First-principles data

crystal; space group; method; absorption edge at α = 10 μm⁻¹ [eV]; optical reflectivity at a wavelength of 589 nm [%]; RI at 589 nm; 589 nm extinction coefficient; RI at 193 nm; 193 nm extinction coefficient
CaLa2TiO6; R-3; r2SCAN; 4.054; 15.08; 2.270; 0.000; 2.356; 0.893